Computed values

Formula, Symmetry, Case, Method, Remark, E_vac − E_CBM [eV]
Ga₂AlAs₃, C2, "(100) surface, 6.0 Å film", r2SCAN, -, 4.76
CsNa₂Bi, P3̄m1, "(101̄1) surface, 8.9 Å film", r²SCAN+SOC, -, 2.33
Pb₂SeO₄F₂, C2/c, "(001) surface, 8.3 Å film", PBEsol, -, 2.75
MgSn₂O₃, Pmm2, "2D sheet, 2 layers", r²SCAN+D3(BJ), doubtful, 1.82
Cs4HgP2, R-3m, "(11-20) surface, 15.3 Å film", r2SCAN, -, 1.52
ThOHCl, R-3m, "sheet, 1 layer", r2SCAN, -, 3.79
NiV₂O₆, Amm2, "(010) surface, 8.0 Å film", r²SCAN+rVV10, -, 6.81
AgNi₂GaF₈, Cmmm, "(100) surface, 10.0 Å film", PBEsol, -, 6.16
CaBe₂N₂, I4/mcm, "(100) surface, 5.5 Å film", TASK, -, 1.33
BaSiTe₃, P1̄, "(010) surface, 7.7 Å film", r2SCAN, -, 3.79
InGa₄P₂As₃, I4̄m2, "(100) surface, 4.0 Å film", HISS, -, 3.47
Ga₂Si₂O₇, C2/m, "(110) surface, 9.7 Å film", r2SCAN, -, 4.43
HgAs₂, P3̄m1, "(112̄0) surface, 7.4 Å film", PBEsol, -, 4.03
TaNb₂O₆, P4₂/mnm, "(100) surface, 9.8 Å film", PBEsol, -, 4.76
SrAgTeF, P4/nmm, "(100) surface, 10.7 Å film", HISS, -, 2.28
CaRhSiN, P4/nmm, "(100) surface, 3.9 Å film", PBEsol, -, 3.57
ZrSe₂Br₂, P1̄, "2D sheet, 2 layers", r2SCAN, -, 4.42
SnSe₃, P2₁/m, "(100) surface, 16.8 Å film", rev-vdW-DF2, -, 4.60
In₃AlAs₄, P3m1, "(112̄0) surface, 4.2 Å film", r²SCAN+rVV10, -, 3.55
Cu2SnS2Se, Cmc21, "(110) surface, 5.8 Å film", PBEsol, -, 4.49
KScSe2, P-3m1, "(11-20) surface, 13.7 Å film", N12-SX, -, 2.34
In₂ZrI₆, R3̄, "2D sheet, 3 layers", rVV10, -, 4.35
Hf2SnSe6, -, "neutral Se-on-Sn antisite in a sheet, 36-atom cell", HSEsol, -, 5.32
CaAuSb, P6₃mc, "(101̄0) surface, 16.1 Å film", PBEsol, -, 3.90
Ca₂CdSbBi, Cmc2₁, "(100) surface, 7.0 Å film", HSE06, -, 3.74
SrCaTe4, P4/nbm, "(100) surface, 10.3 Å film", sX-LDA, -, 4.01
MgGa₂GeO₆, C2/c, "(010) surface, 10.4 Å film", HSEsol, -, 5.09
SrCrMn₂F₈, Cmmm, "(100) surface, 10.5 Å film", MS0, not the ground state, 3.07
KCNS, -, "(010) film, about 13 Å thick", optB88-vdW, -, 2.03
KHgS, C2/m, "(001) surface, 14.2 Å film", PBE0@PBE, -, 1.47
cubic Mg₂Ge, -, "(111) surface, 14.7 Å film", r2SCAN, -, 2.60
Y₂MnAsO₈, I4̄m2, "(100) surface, 7.1 Å film", r2SCAN, -, 4.94